Computed values

We ran r2SCAN+rVV10 on originally adsorbate-free β-Si3N4(10-10) following uptake of 9.1 H atoms nm⁻² (cell area 1.32 nm²) (remark: a rebuilt layer, which a real surface needn't reach; from a provisional projection) and found that its mean ICOHP per H–Si bond, added H with 1 Si neighbours is -6.20 eV and its mean ICOBI per H–Si bond, added H with 1 Si neighbours is 0.84.